{"formula": "HfO2", "sg": "Pca21", "case": "Sr on Hf's site next to interstitial H, charge 0, spin 1/2, about C1 symmetry, nucleus: Hf with 7 O at 2.01 to 2.27 Å, 3.99 Å from the atom with the most spin", "xc": "HSE06 hybrid DFT", "remark": "this charge is never the stable one; the electron may be partly the host's own; the isotropic part lacks core polarization", "isotropic ¹⁷⁷Hf hyperfine coupling a [MHz]": 19.8, "axial ¹⁷⁷Hf hyperfine coupling b (A∥ = a + 2b) [MHz]": 4.78}
{"formula": "In-Ga-Zn oxide (amorphous, 1:2:1 metal atomic ratio)", "case": "O atom (bonded to 1 In, 1 Ga and 1 Zn; 3.82 Å from the defect) at interstitial H (charge +1; as a hydroxyl; nearest metals Zn at 2.3 Å, In at 2.4 Å, Ga at 2.6 Å, In at 2.6 Å and Ga at 2.8 Å)", "xc": "HSE06 on r²SCAN geometries", "remark": "such values missed their lab check; a learned potential made the glass", "quadrupole coupling C_Q of ¹⁷O [MHz]": 3.92}
{"formula": "amorphous In-Zn oxide (In:Zn = 5:1)", "case": "In atom (bonded to 5 O and 1 H; to 6 O without the defect; 2.01 Å from the defect) at an O vacancy holding one H (charge +1; as H on metal; the missing O was bonded to 3 In and 1 Zn; nearest metals In at 1.8 Å, In at 2.0 Å, Zn at 2.2 Å, In at 2.4 Å and In at 3.4 Å)", "xc": "r2SCAN meta-GGA", "remark": "such values missed their lab check, which had only other elements; a learned potential made the glass; includes a lasting rearrangement of the glass", "quadrupole coupling C_Q of ¹¹⁵In [MHz]": 289, "field-gradient asymmetry η": 0.11}
{"formula": "monoclinic gallium oxide", "case": "(Ti_Ga–V_O) defect complex, Ga site: 6-fold O coordination, mean distance 2.00 Å, O site: 3-fold Ga coordination, mean distance 1.87 Å, net moment 0 μB (q = +1) and 1 μB (q = 0)", "xc": "HSE06 hybrid DFT", "remark": "the pair isn't bound at some charges", "transition level above valence band (+1/0) [eV]": 3.32, "transition level below conduction band (+1/0) [eV]": 0.89}
{"formula": "zinc-blende ZnSe", "sg": "F-43m", "case": "Al on Zn's site next to N on Se's site, charge 0, C3v symmetry, local vibrational mode: the 3rd highest of 4", "xc": "r2SCAN meta-GGA", "harmonic wavenumber [cm-1]": 330, "harmonic wavenumber (64-site cell, one k-point) [cm-1]": 332, "harmonic wavenumber (¹⁵N in place of ¹⁴N at the defect's N) [cm-1]": 328}
{"formula": "hydroxylated rutile SnO2(110) with 4.7 on-top OH and 4.7 bridging OH per square nanometre", "case": "reaction O-ZnEt* + H2O → O-Zn(OH)* + C2H6 (co-reactant's ligand exchange; following O-H* + ZnEt2 → O-ZnEt* + C2H6; the grafted Zn is bonded to one O and one OH of the surface), surface supercell of 1.29 nm²", "xc": "HSE06-D3(BJ)//r²SCAN+rVV10", "remark": "not checked against measurements; sensitive to the slab's thickness", "adsorption energy before reaction (negative if bound) [eV]": -0.85, "reaction energy (from the separated reactants to the separated products, at the best site found) [eV]": -0.44}
{"formula": "germanium (Ge)", "case": "(In_Ge–V_Ge) defect complex, at the measured lattice, charge 0, spin 1/2, about C2h symmetry, nucleus: Ge with 4 Ge at 2.44 to 2.45 Å, 4.13 Å from the atom with the most spin, mean of 4 alike", "xc": "DD-PBE0 on HSE06 geometries", "remark": "probably depends on the cell's size; sensitive to the k-mesh", "net spin on the atom (in its Voronoi cell) [electrons]": 0.014}
{"formula": "amorphous In-Ga-Zn oxide (In:Ga:Zn = 1:1:2)", "case": "Zn atom (bonded to 4 O; 2.54 Å from the defect) at interstitial H (charge +1; as a hydroxyl; nearest metals Ga at 2.4 Å, Zn at 2.5 Å, Ga at 2.7 Å, Zn at 2.8 Å and In at 2.9 Å)", "xc": "LAK on r²SCAN geometries", "remark": "such values missed their lab check; a learned potential made the glass", "quadrupole coupling C_Q of ⁶⁷Zn [MHz]": 19.2}
{"formula": "amorphous Ga-Zn-O with Ga:Zn = 1:1", "case": "Ga atom (neighbours O at 1.86, 1.89, 1.91, 1.91 and 2.28 Å; nearest metal Zn at 2.99 Å; 2.0 Å from the defect) at an O vacancy (charge +2; the missing O was bonded to 2 Ga and 1 Zn; nearest metals Zn at 1.8 Å, Ga at 2.0 Å, Ga at 2.4 Å, Ga at 3.0 Å and Zn at 3.2 Å)", "xc": "LAK ΔSCF on r²SCAN geometries", "remark": "not checked against measurements; a learned potential made the glass; without the cell's charged background, about 0.2 eV higher per unit of positive charge", "core-level Ga 2p binding-energy shift (relative to its element's mean in the defect-free film) [eV]": 0.43}
{"formula": "bare W(110)", "case": "C atom (in C6H14N; bonded to 3 H and C; one of 4 alike) of the adsorbed product of the step SiH3(NiPr2) → SiH3* + NiPr2*, coverage 0.88 per nm²", "xc": "r²SCAN+rVV10", "remark": "the product may have lower forms", "shortest bond length C-H [Å]": 1.09, "longest bond length C-H [Å]": 1.10, "bond length C-C [Å]": 1.53, "height above the adsorbate-free surface's top heavy atom [Å]": 3.3}
{"formula": "homogeneous gas reaction in which TaHBr4 and AlH3 swap ligands to yield TaH2Br3 and AlH2Br", "xc": "r²SCAN-D4//ωB97X-D3(BJ)", "remark": "not checked against measurements", "reaction enthalpy at 298 K [kJ/mol]": -18.2}
{"formula": "wurtzite AlN", "sg": "P63mc", "case": "Ru on Al's site, charge -2, spin 3/2, about C3v symmetry, nucleus: Al with 4 N at 1.87 to 1.91 Å, 5.26 Å from the atom with the most spin, mean of 6 alike", "xc": "DD-PBE0 on HSE06 geometries", "remark": "the isotropic part lacks core polarization", "isotropic ²⁷Al hyperfine coupling a [MHz]": 1.64, "axial ²⁷Al hyperfine coupling b (A∥ = a + 2b) [MHz]": 0.21}
{"formula": "elementary step SiH2I2* → SiH2I* + I* on CoSi2(111) (Si termination) with acac pre-adsorbed at 3.4 per nm²", "case": "1.49 nm² cell, acac: acetylacetonate", "xc": "harmonic transition-state theory on RPBE//rev-vdW-DF2", "remark": "the layer has a lower arrangement that the search missed; the surface itself rearranges; counts from the reactant's rearranged layer; the top may be too high, as its layer is in a higher form than the reactant's; the barrier may be too low, as DFT didn't follow the whole path; a lower path may have been missed", "log10 of the reaction probability per collision from the gas (300 °C, if the layer doesn't block it)": -30.3}
{"formula": "Al7BN8", "sg": "Cm, monoclinic", "case": "Mo_i, atomically ordered alloy", "xc": "r2SCAN meta-GGA", "remark": "the spin is unsure; a lower state may be missing", "local moment on the Mo atom (charge -1, in its PAW sphere) [μB]": 0.87, "local moment on the Mo atom (charge -2, in its PAW sphere) [μB]": 1.42, "local moment on the Mo atom (charge -3, in its PAW sphere) [μB]": 2.03}
{"formula": "CH3CH2I* → CH2CH2I* + H* on Ru(0001) with 1.9 chd per nm²", "case": "1.59 nm² cell, chd: 1,3-cyclohexadiene", "xc": "harmonic transition-state theory on rev-vdW-DF2", "remark": "this method missed its lab check on clean surfaces' barriers; any barrier to entering the layer is left out; only an estimate, as no saddle converged; may be too fast, as any rise to the separated fragments isn't counted; a reactant or product has no intact minimum; further bonds break past the saddle", "log10 of the reaction probability per collision from the gas (300 °C, if the layer doesn't block it)": -0.7}
{"formula": "amorphous In-Ga-Zn oxide (In:Ga:Zn = 3:1:2)", "case": "H atom (neighbours In at 1.98 Å (which has 4 O), In at 2.08 Å (5 O); nearest O at 2.53 and 2.58 Å) at an O vacancy with one H 3.3 Å away (charge -1; as H on metal; the missing O was bonded to 3 In and 1 Zn; the metals nearest to the vacant site are In at 1.7 Å, In at 2.1 Å, In at 2.5 Å, In at 2.7 Å and Zn at 3.7 Å)", "xc": "r2SCAN meta-GGA", "remark": "such values missed their lab check, which had only other elements; a learned potential made the glass; it may ionize in a larger cell; metals trap two of the electrons, and in HSE06 such forms are almost never as stable as charge +1", "quadrupole coupling C_Q of ²H [MHz]": 0.037, "field-gradient asymmetry η": 0.13}
{"formula": "reaction Hf(NH2)(Cp)* → Hf(Cp)* + NH2* on Hf/N-terminated HfN(100)", "xc": "rev-vdW-DF2", "Hf-N distance in the transition state (breaking bond) [Å]": 3.29, "magnitude of the transition state's imaginary frequency (rigid slab) [cm-1]": 166, "net Bader charge on the adsorbate in the transition state [e]": -0.48, "zero-point correction to the forward barrier [eV]": -0.02}
{"formula": "greenockite (cadmium sulfide)", "case": "Be_Cd, Δμ_i = 0 for all elements, relative to the elemental phases", "xc": "HSE06 hybrid DFT", "remark": "not checked against measurements", "formation energy with Fermi level in mid gap [eV]": -0.41, "most stable charge with Fermi level in mid gap [e]": 0.00, "formation energy with Fermi level at valence band top (charge 0) [eV]": -0.41}
{"formula": "amorphous In-Ga oxide (In:Ga = 1:2)", "case": "O atom (bonded to 1 In and 2 Ga; 2.97 Å from the defect) at an O vacancy (charge +2; the missing O was bonded to 2 In and 1 Ga; nearest metals Ga at 2.1 Å, In at 2.2 Å, In at 2.4 Å, Ga at 2.9 Å and Ga at 3.4 Å)", "xc": "r2SCAN meta-GGA", "remark": "such values missed their lab check; a learned potential made the glass", "quadrupole coupling C_Q of ¹⁷O [MHz]": 6.01, "field-gradient asymmetry η": 0.24}
{"formula": "AlCl3 adsorbed on Al-terminated RuAl(100) precovered with 2.5 acac per nm²", "case": "1.61 nm² cell, acac: acetylacetonate", "xc": "optB88-vdW//rev-vdW-DF2", "remark": "the same calculation in rev-vdW-DF2 missed its lab check on clean surfaces", "adsorption energy (negative if bound) [eV]": -2.90}
{"formula": "amorphous Ga-Zn-O with Ga:Zn = 5:1", "case": "O atom (of a hydroxyl; neighbours Ga at 1.89 Å (which has 4 O), Ga at 1.90 Å (4 O); H at 0.991 Å; 0.99 Å from the defect) at interstitial H (charge +1; as a hydroxyl; nearest metals Ga at 2.4 Å, Ga at 2.5 Å, Ga at 2.7 Å, Ga at 3.1 Å and Ga at 3.4 Å)", "xc": "r²SCAN with a full core hole", "remark": "such values missed their lab check; a learned potential made the glass; includes a lasting rearrangement of the glass", "shift of the onset of the O K-edge absorption (relative to the same atom without the defect) [eV]": 1.66, "shift of the centroid of the O K-edge absorption (relative to the same atom without the defect) [eV]": 0.86}
{"formula": "In-Ga-Zn oxide (amorphous, 2:1:2 metal atomic ratio)", "case": "Zn atom (bonded to 4 O and 1 H; to 4 O without the defect; 2.12 Å from the defect) at an O vacancy with one H 2.1 Å away (charge -1; as H on metal; the missing O was bonded to 3 In and 1 Zn; the metals nearest to the vacant site are Zn at 1.7 Å, In at 1.7 Å, In at 2.1 Å, In at 2.6 Å and Zn at 3.6 Å)", "xc": "HSE06 on r²SCAN geometries", "remark": "such values missed their lab check; a learned potential made the glass; it may ionize in a larger cell; metals trap two of the electrons, and in HSE06 such forms are almost never as stable as charge +1", "quadrupole coupling C_Q of ⁶⁷Zn [MHz]": 19.0}
{"formula": "reaction Ni(acac)2* → Ni(acac)* + acac* on Ni/Si-terminated NiSi(111) precovered with 2.6 N(CH3)2 per nm²", "case": "1.54 nm² cell, acac: acetylacetonate", "xc": "rev-vdW-DF2", "remark": "the layer rearranges into a higher form than its reference, and a lower one may exist; a lower path may have been missed; DFT didn't follow the whole path", "Ni-O distance in the transition state (breaking bond) [Å]": 2.19, "magnitude of the transition state's imaginary frequency (rigid slab) [cm-1]": 66, "net Bader charge on the adsorbate in the transition state [e]": -1.95, "zero-point correction to the forward barrier [eV]": -0.03}
{"formula": "CoCl2(10-14)", "case": "ligand transfer Cl* + H(Me2amd) → Me2amd* + HCl (Me2amd = N,N'-dimethylacetamidinate), which hands Me2amd to a top Co atom (originally bonded to 5 Cl), 1.49 nm² cell", "xc": "r²SCAN+rVV10", "remark": "the saddle may be that of another motion", "N-Co distance at the transition state (a bond that the reaction forms) [Å]": 1.99, "H-Cl distance at the transition state (a bond that the reaction forms) [Å]": 1.29, "H-N distance at the transition state (a bond that the reaction breaks) [Å]": 2.36, "Cl-Co distance at the transition state (a bond that the reaction breaks) [Å]": 2.63, "lower bound on the transition state's imaginary frequency [cm-1]": 108}